[Sn(C<sub>3</sub>H<sub>4</sub>N<sub>2</sub>)(H<sub>2</sub>O)<sub>3</sub>]2+ in water, distorted seesaw, singlet, ligand bound by 1 ring N, protonated at ring N; ligand, in any protonation state: imidazole; B3LYP-D4/C-PCM with no outer waters; Sn-N(ring) coordination bond length: 2.252 Å; minimum Sn–O(H2O) bond distance: 2.316 Å; longest Sn–water bond distance: 2.469 Å